| formula | space group | functional | open-circuit photovoltage under laser excitation at 405 nm [V] |
|---|---|---|---|
| Tl4SiS4 | Cc | a photovoltaic cell's simulation (drift-diffusion, with HSE06's gap and AMSET on r2SCAN's bands) | 1.86 |